HSE06 (partly with r2SCAN force constants) + T-matrix and Boltzmann transport gives a cobalt dopant on a gallium site (Co(Ga)) in beta-Ga2O3 (octahedral Ga site, neutral, 1e20 defects/cm³) (remark: the same calculation in r2SCAN missed its lab check; the longest shear waves are probably too slow) a mean rate of pure mass-difference scattering of phonons by defects at 1 THz of 0.0019 ns⁻¹.
HSE predicts that the •Ga≡N3 defect near the interface of SiO2 on polar-face Al0.25Ga0.75N (0.6 Å into the Al0.25Ga0.75N from interface 1, the metal face, (0001), of Al0.25Ga0.75N against SiO2, total charge +1, reaction: Ga-H + H on an anion → bare Ga + H2) (remark: one path at one site in one model; not checked against measurements) has a back-reaction barrier, Eb,rev of 0.23 eV.
r²SCAN gives a copper dopant on a gallium site (Cu(Ga)) in α-GaN (net spin 1 μB at charge -1 and 0 μB at charge -2) (remark: from an extrapolated curve; such barriers missed their lab check, and real ones can be far lower) a classical hole-capture energy barrier from the crossing of the configuration-coordinate curves, initial charge -2 of 2.00 eV.
PBE0-D3(BJ)//ωB97X-D3(BJ) predicts that the gas-phase silylation WH2Cp2 + SiH4 → WH(SiH3)Cp2 + H2 (remark: not checked against measurements) has a molar reaction enthalpy ΔrH at T = 298 K of -26.2 kJ/mol.
rev-vdW-DF2 predicts that conversion of surface-bound cyclo[C(CHCH)CHCHCHCHCH] to cyclo[C(CHCH)CCHCHCHCH] by O adatoms, with OH* as co-product, on Mo(321) (remark: the barrier may be too low, as DFT didn't follow the whole path) has a stretched C-H bond length in the TS geometry (bond breaking) of 1.71 Å, a TS H···O distance (bond formation) of 1.08 Å, an imaginary frequency of the transition state (magnitude, rigid slab) of 301 cm-1, a net adsorbate charge at the transition state from Bader analysis of -2.73 e and an E_ZPE(TS) − E_ZPE(IS) of -0.12 eV.
PBEsol + a Boltzmann size-effect model predicts that NbRh in Pmma ((110) top surface, current along [001], single crystal with fully diffuse surfaces) (remark: not checked against measurements; its bulk resistivity comes from a calculation that missed its lab check; the lattice has imaginary phonons at 295 K in one or more functionals) has a ρ_film (5 nm, 295 K) of 30.7 μΩ·cm, a ρ_film (10 nm, 295 K) of 28.0 μΩ·cm and a ρ_film (20 nm, 295 K) of 26.7 μΩ·cm.
r2SCAN-D4//ωB97X-D3(BJ) predicts that the gas-phase dissociative ionization e⁻ + Co(NH2)(chd) → Co(chd) + NH2⁺ + 2 e⁻ (chd: 1,3-cyclohexadiene) (remark: not checked against measurements; a ground state's spin is unsure) has a 0 K thermochemical threshold energy of 14.56 eV.
ωB97M(2)//PBE0-D3(BJ) gives the gas-phase reaction MoO3 → MoO2 + O (remark: not checked against measurements) a BDE at 298 K of 586.7 kJ/mol.
r2SCAN+rVV10 predicts that one N2 molecule in OSG (SiCOH) with one methyl group per three Si atoms (modeled as Si30C10O55H30) (at one cell's bottleneck, centred 0.53 Å from the nearest atom of the undisturbed glass, closest contact N to H 2.46 Å) (remark: the glass is a bond-switching model) has a site-to-site jump distance across the barrier of 9.7 Å, a max. net displacement of a matrix atom in the diffusion jump of 1.8 Å, an ETS − E(shallower site) for that single hop at coarser settings of 0.79 eV and a ΔE‡ for that one hop from the deeper to the shallower site (coarser settings) of 0.80 eV.
rev-vdW-DF2//r2SCAN+rVV10 predicts that TiCl4 on chlorinated m-HfO2(-111) with 2.3 on-top and 6.9 bridge-bonded Cl per nm² (coverage 0.76 per nm², intact) (remark: not checked against measurements) has an E_ads (negative for stable adsorption) of -0.34 eV.
rev-vdW-DF2 gives a 2-atom Al cluster on Si(111), with one H on each top Si atom (lowest form found, unreacted with the surface) (remark: the same calculation in r2SCAN+rVV10 missed its lab check; rests on an intact structure that is metastable against reacting with the surface) an energy gain per atom on clustering of isolated adatoms (positive if clustering is favourable) of 0.42 eV, a detachment energy of one atom to an isolated adatom of 0.83 eV, an energy per metal atom referenced to the bulk phase of the metal of 2.06 eV and an energy released per atom on forming the adsorbed cluster from free gas-phase atoms (positive if exothermic) of 1.29 eV.
LAK on r2SCAN geometries gives an In atom (neighbours O at 2.10, 2.17, 2.17, 2.23, 2.26 and 2.32 Å; nearest metal Zn at 3.03 Å; 4.86 Å from the defect) at an O vacancy (charge +1; the missing O was bonded to 2 In and 1 Zn; nearest metals In at 2.1 Å, In at 2.1 Å, Zn at 2.7 Å, Zn at 3.6 Å and Zn at 3.7 Å) in amorphous InGaZnO4 of low density (5.53 g/cm³) (remark: not checked against measurements; a learned potential made the glass; it may ionize in a larger cell; the isotropic part lacks core polarization; this form is never the stable one in HSE06) a ¹¹⁵In isotropic hyperfine coupling constant of 182 MHz, a ¹¹⁵In hyperfine coupling tensor principal component (smallest in magnitude) of 178 MHz, a second-strongest principal hyperfine coupling to the indium-115 nucleus of 178 MHz and a largest-magnitude eigenvalue of the In-115 hyperfine matrix of 190 MHz.
r²SCAN predicts that an O atom (bonded to 3 In and 1 Zn; 1.89 Å from the defect) at interstitial H (charge +1; as a hydroxyl; nearest metals Zn at 2.4 Å, In at 2.4 Å, In at 2.7 Å, In at 2.8 Å and In at 3.0 Å) in amorphous oxide with a metal composition of In:Ga:Zn = 4:2:3 (remark: not checked against measurements; a learned potential made the glass; without the cell's charged background, about 0.2 eV higher per unit of positive charge; with the core hole its sign may differ) has an initial-state O 1s core-level binding energy shift relative to the O average in the defect-free film of 0.04 eV and an initial-state O 1s core-level shift (CLS) from the same atom's binding energy in the pristine structure of 0.24 eV.
rev-vdW-DF2 predicts that cyclo[CCCH2CHCHCHCHCH] adsorbed on Al/Ir-terminated IrAl(110) (remark: this method missed its lab check) has a formation energy referenced to gas-phase CH4 and H2 of 8.20 eV.
RPBE predicts that S at the symmetric Σ9 (221)[1-10] tilt GB in Rh (fcc) (1.15 solute atoms per nm²) (remark: the same calculation in r2SCAN missed its lab check) has an impurity segregation energy at its preferred segregation site, relative to its preferred site in bulk rhodium (negative if bound) of -1.48 eV.
r2SCAN+rVV10 predicts that a surface Si atom (bonded to 2 Si and 5 Ti; 2.2 Å below the surface's top heavy atom; one of 16 alike) of bare TiSi2 (001) substrate (C54 phase) (remark: the thin slab distorts; the surface is metastable, as it has a lower form) has a shortest Si–Si bond length of 2.43 Å, a largest bonded Si–Si distance of 2.51 Å, a minimum bond distance r_min(Si–Ti) of 2.55 Å and a d_max(Si–Ti) of 2.78 Å.
RPBE//r2SCAN+rVV10 gives H2 adsorbed on Ru(0001), with a full layer of H in fcc hollows (1.01 nm² cell) (remark: not checked against measurements) a molecular ΔE_ads (negative for binding) of 0.02 eV.
ωB97X-D3(BJ) gives gaseous Ru(CO)3(NCMe)⁻ (doublet, anion of: (acetonitrile)tricarbonylruthenium) a ∠(C–Ru–N)_max of 149 degrees.
LDA gives perovskite BaTiO3:Sn (3 Sn_Ti per 8 f.u.) (one quasi-random cell, stress-free, space group Cm, pseudocubic axes a ≤ b ≤ c, single domain at 0 K and fixed strain) (remark: the same calculation in r2SCAN+rVV10 missed its lab check; the cell is polar, so this may be a frozen ferroelectric's response) a min. principal dielectric constant (static) of 30.5, an intermediate principal static relative permittivity of 36.1 and a largest principal component of the total (electronic + ionic) static dielectric tensor of 41.6.
r²SCAN predicts that an N DB with two Si back bonds near the Si3N4/GaN interfaces on the polar faces (2.4 Å into the amorphous Si3N4 from interface 2, the N face, (000-1), of GaN against Si3N4, total charge 0, reaction: N• + H2 → N-H + H) (remark: one path at one site in one model; the released atom ends up bonded, not free; only H's modes are counted; not checked against measurements) has a change in forward barrier height due to zero-point energy, for hydrogen of -0.141 eV, a forward-barrier shift from zero-point motion with deuterium of -0.100 eV, a change in reverse barrier height due to zero-point energy, H case of -0.352 eV, a zero-point energy correction to the reverse barrier for deuterium of -0.249 eV, a ZPE correction to the reaction energy (H) of 0.211 eV and a change in reaction energy due to zero-point energy, deuterated of 0.149 eV.
RPBE on rescaled r2SCAN geometries predicts that oxygen in an interstitial position (O(i)) in Al3Ni2 in P-3m1 (most stable site, O next to 4 Al, host Ni displaced off the lattice sites, O taken from H2O with release of H2) (remark: not checked against measurements) has a solution energy without ZPE correction of 0.31 eV and a solution energy E_sol with r²SCAN ZPE of 0.09 eV.
r²SCAN predicts that a boron dopant on a lithium site (B(Li)) in ferroelectric LiO3Ta in R3c (remark: this charge state isn't settled) has a boron Bader net charge at a total defect charge of +2 of 2.42 e and a boron Bader net charge at a total defect charge of 0 of 1.71 e.
harmonic transition-state theory on optB88-vdW//rev-vdW-DF2 gives scission of CNH* into CN* and H* on γ-TiAl(110) terminated by Al (remark: the same calculation in rev-vdW-DF2 missed its lab check on barriers) a log10 of the forward rate constant in s⁻¹ at 200 °C of 4.2, a log10 of the forward rate constant in s⁻¹ at 300 °C of 5.8, a log10 of the forward rate constant in s⁻¹ at 400 °C of 6.9 and a log10 of the reverse rate coefficient in s⁻¹ per surface site at 300 °C, for unit coverages of the reacting species of 0.6.
r2SCAN with HSE06 band edges gives Hf on In's site in wurtzite InN in P63mc (with chemical potentials relative to the elements of -4.1 eV for Hf and 0 eV for In) (remark: an unsure finite-size correction; not checked against measurements) a formation energy E_f of the defect with charge +1 for a Fermi level at the top of the valence band of -1.31 eV and a defect formation energy at mid-gap of -0.97 eV.